Simulation summary

Crystal, Case, Method, Remark, Vacuum level at the polarization's positive face minus that at its negative face [eV]
Pca2_1 Hf0.5Zr0.5O2 (001) slab in vacuum (6 cation layers), "polar axis c, Hf and Zr in alternate planes, with 1 NH3 taken up on each face per 26 Å² cell, faces named by its polarization as cut", r2SCAN on r2SCAN+rVV10 geometries, "not checked against measurements; the film left that phase as it relaxed, and what it became depends on the search; sensitive to the arrangement of H", 0.02
Pca2_1 ZrO2 (111) slab in vacuum (2 cation layers), "polar axis c, with 4 H2O taken up on each face per 46 Å² cell", r2SCAN on r2SCAN+rVV10 geometries, not checked against measurements; some molecules are loosely bound and turn easily; sensitive to the arrangement of H, -0.30
Pca2_1 HfO2 (101) slab in vacuum (8 cation layers), "polar axis c, with 1 × (O replaced by NH) on each face per 36 Å² cell", PBEsol on r2SCAN+rVV10 geometries, not checked against measurements; it may have no barrier to the lower form; sensitive to the arrangement of H; only metastable, -1.73